formula; case; functional; remark; initial-state chemical shift of the Zn 1s binding energy from its mean in the defect-free film [eV]; initial-state chemical shift of the Zn 1s XPS binding energy from the same atom's defect-free value [eV]
InGaZnO4 in a low-density amorphous state at 4.75 g/cm³; "Zn atom (bonded to 4 O; 2.86 Å from the defect) at interstitial H (charge -1; as a hydroxyl; nearest metals Zn at 2.6 Å, In at 2.8 Å, In at 2.8 Å, Zn at 2.9 Å and Zn at 3.1 Å)"; DFT (r2SCAN); "not checked against measurements; a learned potential made the glass; it may ionize in a larger cell; metals trap two of the electrons, and in HSE06 such forms are almost never as stable as charge +1; without the cell's charged background, about 0.2 eV higher per unit of positive charge; with the core hole its sign may differ"; -0.61; -0.48